First-principles data

1. BaPbTi2O6 [P4mm]: r²SCAN B$_0$ 89 GPa
2. LiUNbO6 [P21/c]: r²SCAN magnetic moment per atom 0.0 μB per atom
3. CuFeBr$_4$ [No. 112], transition: Néel: r2SCAN+rVV10 fit to orders Weiss constant from a fit to ordered spin states 47 K
4. Ni3Sb2S2 [I213]: r²SCAN average volume per atom 17 A^3/atom
5. RbAgV$_2$Se$_4$ [No. 166]: r²SCAN magnetic moment per atom 0.0 μB per atom
6. Be3MnO5 [P31m]: r2SCAN+U shear modulus of elasticity 141 GPa, Young's modulus (Y) 343 GPa
7. Ti$_3$Ta$_2$Tc$_3$ [No. 99]: r2SCAN+rVV10 E$_f$ -0.4 eV per atom
8. PrMg$_5$Sb$_4$ [No. 164]: r2SCAN+rVV10 volumetric mass density 4.59 g/cm^3, E$_{hull}$ (compound itself excluded from the hull) 9 meV atom⁻¹, Fermi-level density of states 0.22 per eV per atom